DFT results

[HSE06 (relaxed in HSE06)] interstitial O in amorphous InGaZnO4 (cooled at 270 K/ps), at a site where it rests at charge 0 as a peroxide ion, with O bonded to Zn at 2.00 Å, In at 2.09 Å, and O bonded to In at 2.12 Å, Zn at 2.27 Å, Zn at 2.32 Å (remark: a learned potential made the glass; not checked against measurements, and a related check on crystals missed; the RPA puts such levels lower in energy; one site in one model; includes a lasting rearrangement of the glass): transition level below conduction band (0/-2) = 1.13 eV